According to PW91, Fe2PtCo in Pmmm (on the lattice of Fe2PtPd) has a calculated energy gap of 0.00 eV.